Calculated properties

Calculations on trigonal MgAl2SiO6 (space group P-3m1) (ε_biax = +3% in the (0001) plane) with LDA (VWN) yield a computed band gap of 0.73 eV.

Calculations on tetragonal CdSnO2 (space group P4mm) with HSE06@PBE yield a computed band gap of 1.12 eV.

Calculations on hexagonal WReTe4 (space group P-6m2) (external pressure of 3 GPa) with optB86b-vdW yield a computed band gap of 0.00 eV.

Calculations on orthorhombic Cd2ZnS3 (space group Imm2) (external pressure of 3 GPa) with DFT (PBE) yield a computed band gap of 1.35 eV.